DFT-PBEsol gives Zr3HfC3N (R3m, No. 160) ((11-20) in-plane biaxial strain of +1.6%) a (11-20) out-of-plane strain of -0.784 %. DFT-PBEsol gives Ge3Si2C (P3m1, No. 156) ((11-20) in-plane biaxial strain of +2%) a (11-20) out-of-plane strain of -1.144 %. DFT-PBE predicts that SnGeSe2 (R-3m, No. 166) ((11-20) in-plane biaxial strain of +3%) has a (11-20) out-of-plane strain of -1.804 %. DFT (r2SCAN) predicts that ScAuGe (P63mc) (+1% biaxial strain in the (11-20) plane) has a (11-20) out-of-plane strain of -0.891 %.